Computed values

In experiments on Y2O3 (Ia-3), the band gap is 5.6 eV (approximate value). We ran PBEsol on cubic Y2O3 in Ia-3 and found that its calculated band gap is 4.12 eV.